amorphous InGaZnO4 (cooled at 270 K/ps), Ga atom (bonded to 4 O at 1.80 to 1.89 Å), defect-free, quenched sample 6 | LAK on r2SCAN geometries (remark: such values missed their lab check; a learned potential made the glass) | quadrupole coupling C_Q of ⁷¹Ga 20.9 MHz
the gas-phase protolysis ScCl3 + N2H4 → Sc(NH2NH)Cl2 + HCl | ωB97M-V//ωB97X-D3(BJ) (remark: this method missed its lab check on activation energies; the saddle lies below the separated products) | activation enthalpy at 298 K (from separated reactants, singlet path) -19.1 kJ/mol
surface reaction CFO_ads → CF_ads + O_ads on single-crystal Co(0001) | r2SCAN+rVV10//rev-vdW-DF2 (remark: the same calculation in rev-vdW-DF2 missed its lab check) | activation barrier from the adsorbed reactant 0.87 eV
V_O+2H complex in a-InGaZnO (In:Ga:Zn = 2:1:2), mean over sites, Fermi level at the conduction band minimum, against ½O$_{2}$ and ½H$_{2}$ | HISS (remark: a learned potential made the glass; not checked against measurements) | formation energy (charge +2) 3.23 eV | formation energy (charge 0) 4.08 eV
amorphous In-Ga-Zn oxide (In:Ga:Zn = 2:1:1), O atom (bonded to 3 In and 1 Ga; 3.62 Å from the defect) at an O vacancy (charge +2; the missing O was bonded to 2 In and 2 Zn; nearest metals Zn at 2.2 Å, Zn at 2.4 Å, In at 2.5 Å, In at 2.7 Å and Ga at 2.9 Å) | r2SCAN (remark: such values missed their lab check; a learned potential made the glass; includes a lasting rearrangement of the glass; the sign means little, as η is near 1) | quadrupole coupling C_Q of ¹⁷O -1.95 MHz | field-gradient asymmetry η 0.97
[Zn(H$_{2}$O)$_{6}$]²⁺ + C$_{2}$H$_{8}$N$_{2}$ = [Zn(C$_{2}$H$_{8}$N$_{2}$)(H$_{2}$O)$_{4}$]²⁺ + 2 H$_{2}$O (aqueous), ligand, in any protonation state: ethylenediamine | LC-ωPBE-D3(BJ)/SMD//B3LYP-D4 with no outer waters (remark: the same calculation in ωB97M-V/SMD missed its lab check; the method's mean absolute error on like measurements is 8.8 log units) | log10 of the binding constant at 25 °C 13.6
gas-phase silylation Pt(MeCp)(CH3)3 + Si2H6 → Pt(MeCp)(SiH3)(CH3)2 + SiH3CH3 | ωB97M-V//ωB97X-D3(BJ) (remark: not checked against measurements) | reaction enthalpy at 298 K -125.9 kJ/mol | Gibbs energy of reaction at 100 °C and 1 bar -121.2 kJ/mol | Gibbs energy of reaction at 200 °C and 1 bar -120.0 kJ/mol | Gibbs energy of reaction at 300 °C and 1 bar -118.7 kJ/mol | Gibbs energy of reaction at 400 °C and 1 bar -117.3 kJ/mol
rutile GeO$_{2}$, Zn$_\text{Ge}$, most stable geometry for each charge state | r2SCAN (remark: not checked against measurements) | relaxation volume (charge -1, Fermi level at the valence band top) 5.5 Å³ | relaxation volume (charge -1, Fermi level at the conduction band bottom) -2.7 Å³
wurtzite AlN in P63mc, Al on N's site, charge 0, spin 1, about C3v symmetry, nucleus: N with 4 Al at 1.85 to 1.90 Å, 3.1 Å from the atom with the most spin, mean of 3 alike | HSE06 | principal ¹⁴N hyperfine value (smallest in size) 0.80 MHz | principal ¹⁴N hyperfine value (middle in size) 0.90 MHz | principal ¹⁴N hyperfine value (largest in size) 2.04 MHz | core-polarization part of the isotropic ¹⁴N hyperfine coupling -0.31 MHz
(110) surface of molybdenum with a 2×1 superstructure of oxygen in threefold hollows at half-monolayer coverage, surface Mo atom (bonded to O and 10 Mo, and to O of the adsorbate; 1.0 Å below the adsorbate-free surface's top heavy atom) beside intact adsorbed CO2, areal coverage of 0.89 per square nanometer | r2SCAN+rVV10 | bond length Mo-O 2.04 Å | shortest bond length Mo-Mo 2.62 Å | longest bond length Mo-Mo 3.23 Å | bond length Mo-O (to the adsorbate) 2.16 Å
oxygen vacancy (V_O) close to the interface between amorphous HfO$_{2}$ and amorphous Al$_{2}$O$_{3}$, 0.1 Å into the amorphous Al2O3 from interface 1, total charge +1, reaction: H in the O vacancy → the vacancy + H on a nearby anion | r2SCAN + transition-state theory with a kT/h prefactor (remark: one path at one site in one model; not checked against measurements) | log10 of the zero-point-corrected forward rate per second (at 125 °C) -18.1 | log10 of the zero-point-corrected forward rate per second (at 400 °C) -5.2
amorphous Si3N4 with 4.3 NH2 and 4.3 NH per nm², reaction N-H* + HfCl4 → N-HfCl3* + HCl at a full inhibitor layer of 1,2,4-triazole (bound by triazole + NH2* → C2H2N3* + NH3; 3.4 per nm²), less one molecule per cell,, 1.16 nm² cell | rev-vdW-DF2//r2SCAN+rVV10 (remark: not checked against measurements; its edge-sharing tetrahedra may be unusually reactive; one patch of a glass that a learned potential made; the slab has a lower form) | reaction energy (from the separated reactants to the adsorbed products) 0.43 eV | reaction energy (from the separated reactants to the separated products) 0.65 eV